With GGA-PBEsol, we obtain for AlN in the flat-layer P6_3/mmc-type hexagonal structure (planarity imposed), with Zn on 16.7% and Zr on 16.7% of cation sites (pinned to the wurtzite polymorph's (0001) surface mesh, biaxial in-plane strain of -1%, cation disorder from a single Al32Zn8Zr8N48 SQS) (remark: not checked against measurements) an energy relative to the wz film of 339.5 meV per formula unit.

With LDA, we obtain for GaN in the flat-layer P6_3/mmc-type hexagonal structure (planarity imposed), with Ca on 16.7% and Si on 16.7% of cation sites (pinned to the wurtzite polymorph's (0001) surface mesh, biaxial in-plane strain of +2%, cation disorder from a single Ga32Ca8Si8N48 SQS) (remark: not checked against measurements) an energy relative to the wz film of 406.3 meV per formula unit.

Calculations on calcium-doped ZnO, hexagonal BN-like polymorph with planarity enforced, 25% cation-site doping (pinned to the wurtzite polymorph's (0001) surface mesh, biaxial in-plane strain of 0%, cation disorder from a single Zn36Ca12O48 SQS) with r²SCAN (remark: not checked against measurements) yield an energy relative to the wz film of 164.1 meV per formula unit.

Calculations on AlN in the flat-layer P6_3/mmc-type hexagonal structure (planarity imposed), with Mg on 8.33% and Si on 8.33% of cation sites (pinned to the wurtzite polymorph's (0001) surface mesh, biaxial in-plane strain of -3%, cation disorder from a single Al40Mg4Si4N48 SQS) with GGA-PBEsol (remark: not checked against measurements) yield an energy relative to the wz film of 627.4 meV per formula unit.